Computed values

DFT (r2SCAN) run on KAuF6 (space group R-3) finished: lowest optical phonon at the zone centre (negative if imaginary) = 87.09 cm⁻¹, mean electronic relative permittivity = 2.516, long-wavelength refractive index (mean over directions) = 1.586, birefringence (extraordinary less ordinary index) = 0.043